Calculated properties

wurtzite AlP (P63mc), (11-20) surface, 11.7 Å film / LDA (remark: doubtful: it includes the strain energy of another functional's geometry) / surface energy 0.99 J/m2
KAlF4 (potassium aluminum tetrafluoride) (No. 119), (100) surface plane, 14.6 Å film / GGA-PBEsol / surface energy 0.18 J/m2
Al3PAs2 (P3m1), (11-20) surface, 9.9 Å film / PET-OMAD-S+D3(BJ) (machine-learned potential) / surface energy 1.12 J/m2
CdZn2SeTe2 (P3m1), (11-20) surface, 4.3 Å film / GGA-PBEsol / surface energy 0.22 J/m2
CrAlB3 (Cm), (010) surface, 4.4 Å film / PET-OMat-S (machine-learned potential) / surface energy 2.32 J/m2
Al2CS(11-20) surface (No. 160), 8.6 Å film / PET-MAD-S 1.6 (machine-learned potential) / surface energy 1.29 J/m2
fcc cadmium metal(001) surface, 9.0 Å film / GGA-PBE / surface energy 0.47 J/m2 [experiment: Cd (phase not stated): mean surface energy 0.67 J/m² (573 K)]
RuIr(11-20) surface (No. 187), 4.1 Å film / GGA-PBE (remark: doubtful: it includes the strain energy of another functional's geometry) / surface energy 3.22 J/m2